Relaxed structures from a DFT study of interstitial O at the Si core of the basal 30° Shockley partial in SiC (P63mc)

They can include metastable forms and reference structures, such as a clean host or a free molecule. Learned potentials proposed many of the starting structures, and made any amorphous part.

The defect in the dipole's cell (C448OSi448, charge +1, net moment 1 μB), relaxed in r2SCAN:
897
Lattice="19.1785 -20.1684 -0.681 18.2296 20.1684 0.7312 0 0 12.3107" pbc="T T T"
C 20.709 -0.312 0.02
Si 11.867 0.265 0.047
Si 17.144 0.311 0.035
Si 20.814 -2.201 0.138
C 15.395 -0.33 0.089
C 17.268 -17.957 0.186
Si 20.837 -17.332 0.192
C 20.887 -15.442 0.247
C 20.895 -5.354 0.245
Si 19.103 -4.729 0.231
C 19.05 -2.834 0.161
C 24.423 -2.808 0.187
Si 15.49 -2.219 0.195
Si 26.195 -2.143 0.174
C 15.551 -15.435 0.281
Si 19.115 -14.808 0.257
C 19.141 -12.913 0.289
C 24.501 -12.927 0.313
Si 15.585 -12.287 0.323
Si 20.926 -12.29 0.29
C 15.591 -10.404 0.324
C 20.931 -10.398 0.302
Si 17.369 -9.772 0.302
Si 22.713 -9.764 0.323
C 17.361 -7.879 0.285
C 22.705 -7.862 0.318
Si 15.581 -7.261 0.299
Si 20.917 -7.246 0.285
C 15.561 -5.376 0.272
Si 13.78 -4.755 0.312
Si 24.468 -4.702 0.281
C 13.741 -2.863 0.276
Si 10.249 -2.318 0.337
C 13.805 -12.905 0.362
C 10.256 -10.393 0.426
C 26.287 -10.404 0.384
Si 12.035 -9.774 0.375
Si 28.07 -9.77 0.45
C 12.032 -7.893 0.356
Si 10.252 -7.285 0.417
Si 26.284 -7.214 0.393
C 10.248 -5.414 0.421
C 26.279 -5.299 0.36
C 28.066 -7.855 0.475
Si 8.478 -4.785 0.495
Si 29.891 -4.695 0.541
C 8.486 -2.907 0.534
C 31.669 -5.346 0.593
C 29.93 -2.786 0.598
Si 4.998 -2.222 0.648
Si 8.666 0.248 0.591
C 3.219 -2.845 0.663
Si 31.747 -2.19 0.683
C 5.073 -0.328 0.746
C 31.849 -0.294 0.826
Si 3.325 0.312 0.774
Si 35.421 0.322 0.829
Si 30.101 0.349 0.915
C 3.425 2.203 0.871
Si 7.05 2.787 0.937
C 8.847 2.114 0.988
C 30.19 2.235 1.021
Si 33.741 2.846 0.955
C 7.09 4.685 0.995
Si 5.304 5.338 0.963
Si 7.112 7.859 1.04
Si 28.461 2.92 1.14
Si 10.697 5.296 1.121
Si 32.018 5.375 1.065
C 10.689 7.212 1.123
O 27.513 0.449 1.177
C 28.475 4.79 1.161
Si 26.704 5.413 1.24
C 26.707 7.29 1.232
Si 12.472 7.852 1.205
Si 28.484 7.904 1.171
C 12.464 9.754 1.215
Si 24.925 10.4 1.227
C 24.928 12.28 1.223
Si 12.471 12.923 1.246
C 25.027 2.25 1.315
C 12.497 4.684 1.258
C 23.187 4.748 1.324
Si 16.076 5.349 1.328
Si 21.405 5.371 1.344
C 16.052 7.246 1.283
C 21.385 7.263 1.31
Si 17.827 7.876 1.304
Si 23.152 7.897 1.285
C 17.817 9.765 1.291
C 23.149 9.776 1.266
Si 14.247 10.389 1.26
Si 19.595 10.399 1.292
C 14.251 12.292 1.28
C 19.602 12.292 1.298
Si 17.827 12.915 1.306
Si 23.158 12.909 1.269
C 17.851 14.805 1.336
C 23.173 14.791 1.299
Si 16.081 15.437 1.335
Si 21.41 15.431 1.335
Si 25.146 0.353 1.419
C 14.34 2.189 1.423
C 19.708 2.215 1.432
Si 12.523 2.786 1.354
Si 17.917 2.837 1.429
Si 23.237 2.86 1.374
C 17.866 4.725 1.36
C 16.13 17.334 1.393
Si 17.922 17.963 1.412
C 23.386 -0.292 1.536
Si 19.808 0.32 1.542
C 18 19.859 1.489
C 18.061 -0.321 1.58
Si 14.45 0.298 1.602
C 19.931 -17.959 1.716
Si 18.169 -17.328 1.733
C 16.393 -2.846 1.734
C 21.733 -2.82 1.698
Si 18.149 -2.21 1.689
Si 23.505 -2.181 1.693
C 12.662 -0.352 1.695
C 18.215 -15.439 1.79
Si 16.448 -14.804 1.819
Si 21.793 -14.815 1.795
C 21.819 -12.916 1.827
Si 18.253 -12.289 1.832
Si 23.606 -12.295 1.849
C 18.259 -10.402 1.839
Si 20.038 -9.768 1.838
C 14.693 -7.881 1.847
C 20.029 -7.872 1.825
Si 18.246 -7.253 1.817
C 18.224 -5.364 1.782
C 23.58 -5.339 1.822
Si 16.44 -4.739 1.793
Si 21.781 -4.719 1.777
C 27.196 -2.705 1.823
Si 12.827 -2.234 1.808
C 16.471 -12.913 1.852
Si 12.923 -12.275 1.911
C 12.926 -10.399 1.905
C 23.609 -10.397 1.868
Si 14.702 -9.771 1.866
Si 25.393 -9.762 1.913
C 25.387 -7.849 1.92
Si 12.912 -7.265 1.883
Si 23.595 -7.234 1.862
C 12.893 -5.38 1.867
Si 11.113 -4.758 1.943
Si 27.187 -4.649 1.905
Si 9.363 -9.774 1.974
C 9.361 -7.9 1.961
Si 7.588 -7.276 2.021
Si 28.964 -7.225 2.031
C 7.597 -5.401 2.044
C 28.973 -5.314 2.049
C 11.066 -2.832 1.95
Si 5.838 -4.75 2.104
Si 7.664 -2.259 2.116
Si 32.582 -4.724 2.155
C 5.875 -2.857 2.162
C 32.63 -2.824 2.219
Si 2.348 -2.209 2.212
Si 29.05 -2.154 2.158
C 7.825 -0.367 2.194
Si 34.433 -2.202 2.259
C 2.419 -0.314 2.29
Si 0.668 0.319 2.311
Si 6.025 0.287 2.275
C 34.52 -0.306 2.355
Si 32.767 0.33 2.388
C 6.125 2.174 2.443
Si 4.345 2.82 2.427
C 29.327 -0.301 2.534
C 32.844 2.219 2.488
C 4.394 4.713 2.486
Si 9.78 2.727 2.619
Si 31.096 2.864 2.559
C 9.791 4.645 2.624
C 31.123 4.749 2.61
Si 8 5.309 2.558
C 8.007 7.221 2.584
Si 27.674 0.533 2.733
Si 29.367 5.412 2.687
C 29.373 7.288 2.699
Si 9.792 7.848 2.651
C 9.786 9.755 2.678
Si 11.568 10.391 2.744
C 27.629 2.38 2.787
Si 25.854 2.915 2.846
C 25.827 4.786 2.805
Si 13.394 5.329 2.799
Si 24.053 5.397 2.847
C 13.375 7.231 2.759
C 24.043 7.28 2.822
Si 15.153 7.865 2.81
Si 20.492 7.885 2.846
Si 25.816 7.903 2.777
C 15.143 9.759 2.805
C 20.485 9.77 2.829
C 25.815 9.775 2.758
Si 16.925 10.394 2.828
Si 22.261 10.403 2.809
C 11.568 12.301 2.77
C 16.931 12.291 2.84
C 22.267 12.29 2.81
Si 15.152 12.914 2.828
Si 20.495 12.915 2.838
C 11.606 2.135 2.896
C 22.366 2.228 2.934
C 15.19 4.713 2.867
C 20.529 4.735 2.895
Si 18.744 5.361 2.891
C 18.721 7.254 2.85
C 15.177 14.808 2.858
C 20.516 14.801 2.868
Si 18.749 15.435 2.885
C 18.794 17.33 2.941
C 17.037 2.206 2.977
Si 15.237 2.824 2.951
Si 20.579 2.847 2.955
C 15.403 -0.334 3.133
C 20.713 -0.311 3.099
C 26.038 -0.263 3.116
Si 17.148 0.31 3.091
Si 22.464 0.335 3.05
C 19.052 -2.833 3.241
Si 20.816 -2.2 3.216
C 17.272 -17.957 3.263
Si 20.838 -17.333 3.267
C 20.888 -15.442 3.323
Si 19.116 -14.808 3.333
C 15.562 -5.376 3.346
C 20.895 -5.353 3.323
Si 19.103 -4.729 3.309
C 13.742 -2.867 3.333
C 24.442 -2.794 3.269
Si 15.49 -2.222 3.259
Si 26.227 -2.137 3.307
Si 11.79 0.255 3.295
C 15.553 -15.433 3.358
C 13.806 -12.902 3.439
C 19.141 -12.913 3.366
C 24.499 -12.924 3.39
Si 15.587 -12.286 3.398
Si 20.926 -12.29 3.367
C 15.592 -10.403 3.398
C 20.931 -10.398 3.379
Si 17.369 -9.771 3.378
Si 22.713 -9.765 3.401
C 12.032 -7.892 3.433
C 17.361 -7.879 3.361
C 22.704 -7.863 3.397
Si 15.582 -7.26 3.376
Si 20.917 -7.245 3.363
C 26.281 -5.299 3.436
Si 13.782 -4.757 3.384
Si 24.474 -4.696 3.358
C 10.257 -10.391 3.504
C 26.287 -10.404 3.461
Si 12.037 -9.773 3.45
Si 28.07 -9.771 3.527
Si 10.252 -7.286 3.485
Si 26.284 -7.215 3.468
C 10.247 -5.416 3.491
C 28.066 -7.856 3.552
Si 8.475 -4.79 3.583
Si 29.897 -4.711 3.624
C 8.473 -2.917 3.645
Si 10.228 -2.316 3.597
C 31.674 -5.354 3.671
C 3.219 -2.845 3.734
C 29.943 -2.818 3.692
Si 4.999 -2.221 3.717
Si 31.759 -2.195 3.771
C 5.082 -0.327 3.79
Si 3.33 0.312 3.831
Si 8.593 0.262 3.84
C 31.908 -0.299 3.941
Si 35.427 0.321 3.908
C 3.428 2.202 3.945
Si 30.187 0.357 4.014
Si 7.036 2.802 4.021
Si 33.746 2.849 4.031
Si 5.3 5.342 4.041
C 8.812 2.138 4.085
C 30.228 2.248 4.12
C 7.082 4.695 4.074
Si 32.022 5.38 4.142
Si 7.111 7.859 4.117
C 10.217 -0.507 4.159
Si 10.699 5.296 4.195
C 10.69 7.211 4.199
Si 28.487 7.908 4.249
Si 28.51 2.97 4.256
C 12.502 4.688 4.329
C 28.495 4.823 4.259
Si 26.712 5.421 4.322
C 26.709 7.295 4.311
Si 12.472 7.851 4.282
C 12.464 9.753 4.292
C 23.149 9.776 4.343
Si 14.248 10.388 4.338
Si 24.925 10.401 4.304
C 24.928 12.281 4.299
Si 12.473 12.918 4.323
Si 23.158 12.909 4.344
C 24.991 2.261 4.411
Si 12.535 2.796 4.425
C 17.864 4.725 4.437
C 23.181 4.755 4.403
Si 16.074 5.348 4.406
Si 21.401 5.375 4.422
C 16.051 7.245 4.361
C 21.383 7.265 4.388
Si 17.826 7.876 4.381
Si 23.152 7.898 4.362
C 17.817 9.765 4.369
Si 19.595 10.399 4.369
C 14.253 12.29 4.357
C 19.603 12.292 4.376
Si 17.827 12.914 4.384
C 17.852 14.804 4.415
C 23.173 14.792 4.372
Si 16.082 15.437 4.412
Si 21.41 15.431 4.41
C 14.356 2.191 4.495
C 19.704 2.215 4.508
Si 17.912 2.835 4.506
Si 23.215 2.871 4.456
C 16.132 17.334 4.472
Si 17.924 17.963 4.49
C 23.356 -0.295 4.622
Si 19.798 0.32 4.617
Si 25.08 0.375 4.555
C 18.004 19.858 4.569
C 18.043 -0.32 4.657
Si 14.534 0.297 4.663
C 19.936 -17.96 4.793
Si 18.173 -17.329 4.812
C 16.382 -2.842 4.812
C 21.732 -2.822 4.776
Si 18.141 -2.209 4.766
Si 23.501 -2.184 4.771
C 12.846 -0.367 4.75
C 18.217 -15.439 4.867
Si 16.451 -14.802 4.897
Si 21.79 -14.811 4.873
C 16.471 -12.91 4.93
C 21.817 -12.914 4.905
Si 18.253 -12.288 4.91
Si 23.606 -12.295 4.928
C 18.259 -10.401 4.916
C 23.609 -10.397 4.947
Si 14.709 -9.774 4.943
Si 20.038 -9.768 4.915
C 14.705 -7.892 4.924
C 20.029 -7.871 4.903
Si 18.245 -7.252 4.894
Si 23.596 -7.234 4.938
C 12.927 -5.418 4.944
C 18.221 -5.364 4.859
C 23.581 -5.335 4.897
Si 16.435 -4.737 4.871
Si 21.78 -4.719 4.855
C 27.199 -2.739 4.912
Si 12.872 -2.261 4.881
Si 12.928 -12.267 4.99
C 12.929 -10.393 4.983
Si 25.393 -9.763 4.991
C 9.364 -7.89 5.039
C 25.387 -7.849 4.997
Si 12.93 -7.285 4.96
Si 11.153 -4.837 5.017
Si 27.188 -4.671 4.986
C 11.166 -3.008 5.02
Si 9.365 -9.768 5.052
Si 7.587 -7.277 5.1
Si 28.965 -7.233 5.11
C 7.589 -5.405 5.124
C 28.973 -5.327 5.127
Si 5.828 -4.756 5.182
Si 32.586 -4.729 5.233
C 5.842 -2.87 5.241
Si 7.601 -2.251 5.198
Si 29.027 -2.172 5.209
C 32.641 -2.832 5.3
Si 2.356 -2.209 5.29
Si 34.441 -2.204 5.34
C 7.614 -0.358 5.294
C 2.439 -0.314 5.366
C 34.543 -0.308 5.442
Si 0.679 0.317 5.389
Si 5.928 0.303 5.367
C 29.172 -0.266 5.488
Si 32.803 0.333 5.472
C 6.101 2.188 5.523
Si 4.334 2.831 5.507
C 32.863 2.223 5.573
Si 31.123 2.879 5.639
C 4.388 4.72 5.564
Si 8.002 5.309 5.635
Si 9.799 2.74 5.686
C 9.796 4.652 5.701
C 31.135 4.76 5.692
C 8.008 7.221 5.661
Si 9.792 7.847 5.729
C 27.598 2.367 5.796
Si 29.383 5.438 5.769
C 13.373 7.229 5.838
C 29.381 7.305 5.781
C 9.786 9.754 5.756
C 25.816 9.78 5.836
Si 11.569 10.389 5.822
C 11.569 12.298 5.847
C 10.243 -0.516 5.899
Si 25.827 2.937 5.913
C 15.188 4.713 5.948
C 25.825 4.798 5.882
Si 13.391 5.325 5.88
Si 24.048 5.404 5.925
C 18.72 7.256 5.927
C 24.043 7.285 5.9
Si 15.152 7.864 5.888
Si 20.491 7.886 5.924
Si 25.817 7.909 5.854
C 15.143 9.758 5.883
C 20.485 9.771 5.907
Si 16.925 10.393 5.905
Si 22.261 10.404 5.886
C 16.932 12.29 5.918
C 22.268 12.292 5.887
Si 15.154 12.912 5.906
Si 20.495 12.915 5.915
C 15.18 14.805 5.936
C 20.518 14.802 5.945
Si 27.616 0.555 6.003
C 11.637 2.154 5.955
C 22.351 2.231 6.013
Si 15.232 2.823 6.031
Si 20.568 2.849 6.033
C 20.525 4.737 5.972
Si 18.742 5.362 5.968
Si 18.751 15.436 5.963
C 18.798 17.331 6.019
C 25.991 -0.275 6.121
Si 22.44 0.338 6.13
C 17.033 2.206 6.057
C 15.392 -0.33 6.242
C 20.699 -0.312 6.175
Si 11.867 0.265 6.202
Si 17.14 0.311 6.186
C 17.278 -17.956 6.344
Si 20.837 -17.332 6.348
C 19.049 -2.834 6.317
C 24.437 -2.797 6.349
Si 15.488 -2.219 6.349
Si 20.812 -2.201 6.293
C 15.558 -15.431 6.438
C 20.887 -15.442 6.402
Si 19.115 -14.808 6.413
C 19.141 -12.913 6.444
Si 20.926 -12.29 6.445
C 17.361 -7.878 6.44
Si 20.916 -7.246 6.44
C 15.561 -5.375 6.427
C 20.895 -5.354 6.4
Si 19.102 -4.73 6.386
Si 24.472 -4.701 6.437
C 13.74 -2.863 6.431
Si 26.218 -2.159 6.377
C 13.809 -12.898 6.518
C 24.501 -12.927 6.468
Si 15.589 -12.284 6.479
C 15.593 -10.401 6.479
C 20.931 -10.398 6.457
C 26.287 -10.405 6.539
Si 12.037 -9.77 6.53
Si 17.37 -9.77 6.457
Si 22.713 -9.764 6.479
C 12.033 -7.891 6.511
C 22.705 -7.862 6.474
Si 15.582 -7.259 6.454
Si 26.283 -7.22 6.548
C 26.279 -5.305 6.516
Si 13.78 -4.755 6.467
Si 10.248 -2.318 6.492
C 10.257 -10.386 6.582
Si 28.07 -9.773 6.605
C 28.065 -7.859 6.631
Si 10.252 -7.284 6.572
C 10.248 -5.413 6.576
C 31.672 -5.352 6.748
Si 8.478 -4.784 6.65
Si 29.895 -4.709 6.693
C 8.485 -2.906 6.69
C 29.938 -2.802 6.749
Si 8.666 0.247 6.746
C 3.219 -2.845 6.819
Si 4.998 -2.222 6.804
Si 31.757 -2.197 6.837
C 5.073 -0.328 6.902
Si 3.326 0.312 6.93
C 31.876 -0.297 6.98
Si 35.436 0.322 6.99
Si 30.155 0.366 7.044
C 3.425 2.202 7.027
C 8.847 2.114 7.144
Si 7.05 2.787 7.092
Si 33.755 2.851 7.113
C 7.09 4.685 7.15
Si 5.303 5.337 7.118
C 30.214 2.252 7.174
Si 32.029 5.385 7.222
Si 7.111 7.858 7.195
Si 28.5 2.979 7.3
C 28.492 4.827 7.319
Si 10.697 5.296 7.277
C 10.689 7.211 7.278
Si 28.488 7.915 7.327
C 12.497 4.684 7.413
Si 26.71 5.429 7.398
C 16.051 7.246 7.438
C 26.71 7.3 7.388
Si 12.472 7.851 7.36
Si 23.151 7.9 7.44
C 12.464 9.753 7.37
C 17.817 9.765 7.447
C 23.149 9.777 7.421
Si 14.248 10.388 7.415
Si 19.595 10.4 7.447
Si 24.925 10.402 7.382
C 14.253 12.29 7.435
C 24.928 12.281 7.378
Si 12.472 12.918 7.401
Si 23.158 12.909 7.424
C 24.987 2.261 7.477
Si 12.523 2.785 7.509
Si 23.205 2.873 7.531
C 17.862 4.727 7.514
C 23.178 4.756 7.479
Si 16.074 5.35 7.483
Si 21.397 5.377 7.499
C 21.382 7.266 7.465
Si 17.826 7.877 7.459
C 19.603 12.292 7.453
Si 17.828 12.914 7.462
C 17.853 14.804 7.492
C 23.173 14.791 7.455
Si 16.083 15.436 7.491
Si 21.41 15.431 7.49
Si 25.06 0.375 7.614
C 14.34 2.189 7.578
C 19.698 2.216 7.585
Si 17.91 2.838 7.583
C 16.135 17.332 7.551
Si 17.927 17.963 7.569
C 18.01 19.858 7.648
C 18.048 -0.323 7.73
C 23.343 -0.295 7.693
Si 19.788 0.321 7.691
Si 18.144 -2.211 7.843
C 12.662 -0.352 7.85
Si 14.45 0.298 7.756
C 19.933 -17.959 7.874
Si 18.173 -17.327 7.892
C 18.217 -15.439 7.947
C 18.223 -5.365 7.936
Si 16.438 -4.74 7.949
Si 21.778 -4.72 7.933
C 16.39 -2.847 7.888
C 21.728 -2.822 7.854
Si 23.496 -2.184 7.852
Si 16.451 -14.802 7.978
Si 21.793 -14.815 7.951
C 16.472 -12.911 8.009
C 21.818 -12.916 7.982
Si 18.253 -12.289 7.989
Si 23.606 -12.295 8.005
C 18.26 -10.401 7.994
C 23.609 -10.397 8.024
Si 14.704 -9.768 8.021
Si 20.038 -9.768 7.993
C 14.694 -7.88 8.002
C 20.029 -7.872 7.98
Si 12.913 -7.264 8.038
Si 18.246 -7.253 7.972
Si 23.595 -7.234 8.017
C 12.893 -5.379 8.022
C 23.58 -5.334 7.977
C 27.201 -2.732 7.981
Si 12.827 -2.234 7.963
Si 12.928 -12.268 8.067
C 12.928 -10.395 8.061
Si 9.363 -9.771 8.13
Si 25.392 -9.764 8.069
C 9.361 -7.898 8.117
C 25.386 -7.851 8.076
Si 11.112 -4.758 8.099
Si 27.188 -4.671 8.062
C 11.066 -2.832 8.106
Si 7.588 -7.275 8.177
Si 28.965 -7.231 8.187
C 7.597 -5.401 8.2
C 28.974 -5.322 8.201
Si 5.838 -4.75 8.259
Si 32.583 -4.726 8.31
C 5.875 -2.856 8.317
Si 7.664 -2.259 8.271
Si 29.039 -2.179 8.28
C 7.826 -0.367 8.35
C 32.634 -2.826 8.373
Si 2.349 -2.209 8.369
Si 34.437 -2.203 8.415
C 2.421 -0.314 8.447
Si 6.025 0.287 8.431
C 29.228 -0.284 8.546
C 34.526 -0.306 8.51
Si 0.671 0.319 8.47
Si 32.777 0.334 8.541
Si 27.609 0.555 8.637
C 6.125 2.174 8.598
C 32.854 2.222 8.643
Si 4.345 2.819 8.583
C 4.394 4.713 8.641
Si 31.112 2.876 8.713
Si 8 5.308 8.713
C 8.007 7.221 8.739
C 27.606 2.366 8.842
Si 9.78 2.726 8.774
C 9.791 4.645 8.78
C 31.131 4.758 8.763
Si 29.38 5.435 8.843
Si 9.792 7.847 8.807
C 9.786 9.754 8.834
C 13.374 7.231 8.915
C 29.379 7.304 8.855
Si 25.816 7.909 8.933
C 25.815 9.779 8.914
Si 11.569 10.389 8.899
C 11.569 12.299 8.925
Si 25.828 2.933 8.984
C 15.19 4.713 9.023
C 20.522 4.738 9.05
C 25.825 4.796 8.954
Si 13.394 5.329 8.954
Si 18.74 5.363 9.046
Si 24.047 5.404 9.002
C 18.719 7.256 9.005
C 24.042 7.284 8.976
Si 15.153 7.865 8.965
Si 20.49 7.887 9.002
C 15.143 9.759 8.961
C 20.485 9.771 8.984
Si 16.925 10.394 8.983
Si 22.26 10.404 8.964
C 16.931 12.291 8.996
C 22.267 12.291 8.966
Si 15.153 12.913 8.983
Si 20.495 12.915 8.993
C 15.178 14.807 9.014
C 20.516 14.801 9.024
Si 18.75 15.435 9.041
C 11.606 2.135 9.052
C 17.036 2.206 9.133
C 22.341 2.232 9.086
Si 15.236 2.824 9.107
Si 20.563 2.851 9.109
C 18.795 17.329 9.098
C 20.678 -0.314 9.243
C 26.043 -0.25 9.161
Si 17.145 0.31 9.247
Si 22.409 0.338 9.198
C 15.401 -0.335 9.289
C 17.27 -17.957 9.421
Si 20.839 -17.333 9.424
C 19.045 -2.836 9.396
C 24.444 -2.787 9.424
Si 15.489 -2.223 9.415
Si 20.805 -2.201 9.371
C 15.553 -15.434 9.515
C 20.889 -15.442 9.48
Si 19.116 -14.808 9.49
C 19.141 -12.913 9.522
C 24.499 -12.924 9.546
Si 20.926 -12.29 9.523
C 20.931 -10.398 9.535
Si 17.369 -9.771 9.534
C 17.361 -7.879 9.516
Si 15.582 -7.261 9.532
Si 20.916 -7.246 9.518
C 15.562 -5.376 9.502
C 20.893 -5.355 9.478
Si 13.781 -4.758 9.54
Si 19.1 -4.731 9.465
Si 24.475 -4.696 9.515
C 13.741 -2.867 9.488
Si 26.229 -2.14 9.451
Si 11.791 0.255 9.451
C 13.806 -12.903 9.596
Si 15.587 -12.286 9.555
C 15.592 -10.403 9.554
C 26.287 -10.404 9.617
Si 12.036 -9.772 9.607
Si 22.713 -9.765 9.556
C 12.032 -7.892 9.589
C 22.704 -7.863 9.551
Si 10.252 -7.285 9.641
Si 26.283 -7.219 9.624
C 10.247 -5.416 9.647
C 26.279 -5.305 9.591
C 10.256 -10.39 9.661
Si 28.07 -9.771 9.683
C 28.066 -7.856 9.708
Si 8.475 -4.79 9.739
C 31.672 -5.35 9.825
Si 29.894 -4.707 9.772
C 8.473 -2.917 9.8
C 29.935 -2.803 9.827
Si 10.228 -2.317 9.753
C 3.22 -2.845 9.891
Si 5 -2.222 9.873
Si 31.751 -2.193 9.915
C 5.083 -0.327 9.946
Si 3.33 0.312 9.988
Si 8.593 0.262 9.996
C 31.863 -0.294 10.056
Si 35.423 0.322 10.066
Si 30.13 0.366 10.116
C 3.429 2.202 10.102
C 8.812 2.138 10.24
C 30.208 2.25 10.241
Si 7.036 2.802 10.177
Si 33.744 2.848 10.191
C 7.082 4.695 10.229
Si 5.3 5.342 10.197
C 10.217 -0.507 10.315
Si 32.021 5.378 10.301
Si 7.111 7.858 10.273
Si 28.491 2.968 10.356
C 28.489 4.822 10.383
Si 10.699 5.296 10.351
C 10.69 7.211 10.355
Si 12.472 7.851 10.438
Si 28.487 7.909 10.406
C 12.464 9.753 10.448
C 24.973 2.26 10.533
C 12.502 4.688 10.485
Si 26.709 5.424 10.473
C 16.051 7.245 10.517
C 21.382 7.267 10.542
C 26.708 7.298 10.464
Si 17.826 7.876 10.538
Si 23.151 7.899 10.518
C 17.817 9.765 10.525
C 23.149 9.777 10.498
Si 14.248 10.388 10.493
Si 19.595 10.399 10.525
Si 24.925 10.401 10.46
C 14.252 12.291 10.512
C 19.602 12.292 10.532
C 24.928 12.282 10.455
Si 12.472 12.92 10.478
Si 17.827 12.914 10.54
Si 23.158 12.91 10.5
C 23.174 14.792 10.528
Si 25.018 0.366 10.624
Si 12.536 2.796 10.581
Si 23.205 2.873 10.601
C 17.863 4.725 10.593
C 23.176 4.757 10.555
Si 16.074 5.348 10.562
Si 21.398 5.377 10.576
C 17.852 14.804 10.57
Si 16.081 15.437 10.568
Si 21.41 15.431 10.566
C 16.131 17.334 10.628
Si 17.923 17.963 10.647
C 23.303 -0.294 10.726
C 14.356 2.191 10.651
C 19.702 2.215 10.667
Si 17.912 2.836 10.664
C 18.001 19.859 10.726
C 18.039 -0.321 10.815
Si 14.535 0.297 10.82
Si 19.792 0.32 10.775
C 19.934 -17.96 10.95
C 21.725 -2.824 10.927
Si 18.14 -2.21 10.922
Si 23.49 -2.178 10.921
C 12.847 -0.367 10.907
Si 18.17 -17.329 10.968
C 18.216 -15.44 11.024
Si 21.791 -14.811 11.029
C 18.22 -5.364 11.015
Si 16.434 -4.738 11.027
Si 21.778 -4.72 11.009
C 16.381 -2.843 10.968
C 27.202 -2.747 11.047
Si 12.872 -2.261 11.037
Si 16.449 -14.804 11.054
C 16.47 -12.912 11.086
C 21.817 -12.914 11.06
Si 12.923 -12.275 11.146
Si 18.253 -12.289 11.066
Si 23.606 -12.295 11.083
C 12.926 -10.398 11.139
C 18.258 -10.401 11.072
C 23.609 -10.397 11.102
Si 14.706 -9.777 11.099
Si 20.038 -9.768 11.071
Si 25.393 -9.762 11.147
C 14.704 -7.894 11.08
C 20.028 -7.872 11.058
Si 12.929 -7.286 11.116
Si 18.244 -7.253 11.05
Si 23.595 -7.234 11.093
C 12.927 -5.419 11.1
C 23.579 -5.337 11.051
Si 27.189 -4.671 11.137
Si 9.364 -9.77 11.208
C 9.364 -7.891 11.195
C 25.387 -7.848 11.154
Si 11.153 -4.837 11.173
C 11.166 -3.009 11.175
Si 7.587 -7.277 11.256
Si 28.966 -7.229 11.265
C 7.589 -5.406 11.28
C 28.975 -5.32 11.281
Si 5.828 -4.756 11.337
Si 32.581 -4.724 11.387
C 5.843 -2.87 11.397
Si 7.601 -2.251 11.353
Si 2.355 -2.209 11.446
Si 29.025 -2.162 11.353
C 7.614 -0.358 11.45
C 32.63 -2.824 11.45
Si 34.432 -2.202 11.492
C 2.437 -0.314 11.522
Si 0.676 0.318 11.545
Si 5.929 0.303 11.522
C 29.175 -0.27 11.574
C 34.516 -0.306 11.588
Si 32.763 0.332 11.619
C 6.101 2.188 11.679
C 32.843 2.22 11.722
Si 4.334 2.832 11.663
C 4.388 4.721 11.719
Si 9.799 2.74 11.842
Si 31.094 2.863 11.792
C 31.123 4.748 11.843
Si 8.002 5.309 11.79
C 8.008 7.222 11.817
Si 27.544 0.53 11.918
C 27.591 2.38 11.855
C 9.796 4.652 11.857
Si 29.367 5.413 11.921
C 29.374 7.289 11.935
Si 9.793 7.847 11.885
C 9.787 9.755 11.911
Si 25.834 2.929 12.037
C 25.819 4.795 12.027
Si 13.392 5.325 12.036
C 13.373 7.229 11.994
Si 15.152 7.865 12.043
Si 25.815 7.906 12.01
C 15.142 9.759 12.039
C 25.815 9.778 11.991
Si 11.569 10.39 11.977
Si 22.261 10.404 12.042
C 11.569 12.3 12.003
C 22.268 12.292 12.043
C 10.243 -0.516 12.054
C 25.873 -0.327 12.073
C 11.637 2.154 12.111
C 15.189 4.712 12.104
C 20.528 4.735 12.128
Si 18.744 5.361 12.124
Si 24.047 5.402 12.078
C 18.721 7.255 12.083
C 24.041 7.284 12.054
Si 20.492 7.885 12.08
C 20.485 9.77 12.063
Si 16.924 10.394 12.061
C 16.93 12.291 12.074
Si 15.152 12.914 12.061
Si 20.495 12.915 12.071
C 15.176 14.808 12.091
C 20.517 14.802 12.101
Si 18.75 15.436 12.118
C 17.035 2.206 12.216
C 22.364 2.229 12.169
Si 15.234 2.823 12.187
Si 20.577 2.847 12.19
C 18.797 17.331 12.175
Si 22.457 0.335 12.282
